Within r²SCAN, NaZn4As3 in R-3m ([11-20] axis strained uniaxially by -1.6%) is found to have a strain-induced change in total energy of 1.904 meV atom⁻¹ and an axial stress under uniaxial loading (tensile positive) of -1.816 GPa. SrCrMoO6 in Cm was studied in r2SCAN-L, where its theoretical band gap equals 0.00 eV. Within HSE, CaPt2AlSi in P4/nmm is found to have a theoretical band gap of 0.00 eV. Within MACE-MPA-0 (machine-learned potential), BaAg2SnSe4 in P2 is found to have a formation energy per atom of -0.66 eV per atom. Within HSE12, VTi5ZrN7 in R3m is found to have a theoretical band gap of 0.00 eV. Within PET-MAD-S 1.6 (machine-learned potential), Zr2NbMo3 in R-3m is found to have an arithmetic mean of the Voigt and Reuss shear moduli of 58.40 GPa, an E_Hill of 153.1 GPa, a second-order elastic constant C11 of 212.2 GPa, a second-order elastic constant C12 of 101.8 GPa, a second-order elastic constant C13 of 84.52 GPa and a second-order elastic constant C33 of 249.8 GPa. Nb7Mo in P4/mmm (-1.5% biaxial strain in the (110) plane) was studied in r²SCAN, where its out-of-plane strain ε_⊥ for the (110) orientation equals 2.135 %. FeMnO3 in P21/m (external pressure of 12 GPa) was studied in r²SCAN, where its longest O–neighbour distance in the first coordination sphere equals 2.214 Å and its relative volume variation equals -7.580 %.